DFT results

With r²SCAN, we obtain for hexagonal Hf2NTi (space group P63/mmc) a formation energy from the elements of -0.94 eV atom⁻¹.